Calculated properties

We ran r2SCAN on Ga-site Zn in the core of the 90° Ga-core Shockley partial in cubic GaSb (gallium antimonide) in #216 (Burgers vector 1/6⟨112⟩, line along ⟨110⟩, glide plane (111), core structure: glide set, with the double-period reconstruction, one defect per 17.3 Å of line) and found that its nearest-neighbour distance of Zn in the bulk, charge state -1 is 2.62 Å and its Löwdin atomic charge on Zn in the bulk (q = -1) is 1.17 e.
We ran r2SCAN on an Zn atom inserted into amorphous La2O3 (for q = +2, averaged over cells with only the lowest-energy site of each counted) (remark: this method missed its lab check; a learned potential made the glass) and found that its minimum interatomic distance to Zn is 1.93 Å.